Computed values

Within r²SCAN+rVV10 with HSE06 band edges, the point defect Hg(Cd) in CdHgTe2 (P3m1, no. 156) (at the chemical potential limit most favorable to the defect) is found to have a formation energy with Fermi level at valence band top (charge 0) of 0.00 eV.
Within r2SCAN meta-GGA, the (001) surface of FeSnRuO6 (P42nm) (ending in SnO2 over RuO2) is found to have a work function of 5.13 eV.
C6H14Ge3N2O6 (P2_12_12, no. 18) was studied in HSE06 hybrid DFT, where its theoretical layer band gap equals 4.93 eV.
Within r²SCAN+rVV10, a random alloy of Zn0.943Pb0.057Te (F-43m) is found to have an energy of formation of -0.49 eV/atom.